With r2SCAN+rVV10, we obtain for Pbca HfO2(001) on Fm-3m SrO(100), fit 2 a work per unit area to separate the interface into two free surfaces of 1.53 J m-2, a minimum distance across the interface d_min of 2.16 angstrom and an interface dipole of 3.18 eV.
With r2SCAN+rVV10, we obtain for I4/mcm CoSn2(110) on Pm-3m YAg(110) a work per unit area to separate the interface into two free surfaces of 2.47 J m-2, a minimum distance across the interface d_min of 2.66 angstrom and a contact potential of 1.12 eV.
Calculations on SnS(100) grown on orthorhombic BaTiO3(010) with r2SCAN+rVV10 yield a work per unit area to separate the interface into two free surfaces of 0.504 J m-2, a minimum distance across the interface d_min of 2.34 angstrom and an interface dipole of 0.554 eV.
Calculations on Ru(0001) grown on TiSi2(111) [Fddd] with r2SCAN+rVV10 yield a work per unit area to separate the interface into two free surfaces of 4.23 J m-2, a minimum distance across the interface d_min of 2.24 angstrom and a contact potential of 0.532 eV.
With r2SCAN+rVV10, we obtain for RbTbS2(10-14) grown on WSe2(0001) a work per unit area to separate the interface into two free surfaces of 0.329 J m-2, a minimum distance across the interface d_min of 3.49 angstrom and an interface dipole of -0.288 eV.
Calculations on ZrIr3(111) grown on NbAu2(10-10) with r2SCAN+rVV10 yield a work per unit area to separate the interface into two free surfaces of 5.56 J m-2, a minimum distance across the interface d_min of 2.62 angstrom and a contact potential of 0.734 eV.
With r2SCAN+rVV10, we obtain for BaZnOS(110) grown on TiO2(110) [P42/mnm] a work per unit area to separate the interface into two free surfaces of 1.73 J m-2, a minimum distance across the interface d_min of 1.95 angstrom and an interface dipole of -1.74 eV.
Calculations on ScB12(111) grown on TiGe2(010) with r2SCAN+rVV10 yield a work per unit area to separate the interface into two free surfaces of 3.44 J m-2, a minimum distance across the interface d_min of 2.16 angstrom and a contact potential of 1.17 eV.
With r2SCAN+rVV10, we obtain for Co3O4(110) grown on BiFeO3(11-20) a work per unit area to separate the interface into two free surfaces of 2.90 J m-2, a minimum distance across the interface d_min of 1.88 angstrom and an interface dipole of -0.0884 eV.
With r2SCAN+rVV10, we obtain for tetragonal ZrO2(100) grown on TiPtSn(110) a work per unit area to separate the interface into two free surfaces of 1.87 J m-2, a minimum distance across the interface d_min of 1.80 angstrom and an interface dipole of -1.78 eV.
With r2SCAN+rVV10, we obtain for Fm-3m Cu(111) on Im-3m W(111) a work per unit area to separate the interface into two free surfaces of 3.67 J m-2, a minimum distance across the interface d_min of 2.39 angstrom and a contact potential of 0.585 eV.
Calculations on SrO(100) grown on Bi2SiO5(110) with r2SCAN+rVV10 yield a work per unit area to separate the interface into two free surfaces of 0.914 J m-2, a minimum distance across the interface d_min of 2.11 angstrom and an interface dipole of -0.508 eV.